Simulation summary

Task: estimate the r²SCAN result for an N vacancy with added F near the interface of Si3N4 on the polar faces of Al0.25Ga0.75N (interface 1: metal-face Al0.25Ga0.75N(0001)/Si3N4, 1.4 Å into Al0.25Ga0.75N) (remark: one site in one model; not checked against measurements).
Answer: F dissociation energy to an interstitial site 6.0 Å into Al0.25Ga0.75N, EF at EV of Al0.25Ga0.75N (positive if bound) 6.16 eV, binding energy (positive if bound) relative to interstitial F 6.0 Å into the Al0.25Ga0.75N, Fermi level at mid-gap of Al0.25Ga0.75N 3.43 eV and energy gained by moving F from an interstitial site 6.0 Å into Al0.25Ga0.75N to the bound site, EF at the conduction-band edge of Al0.25Ga0.75N 1.60 eV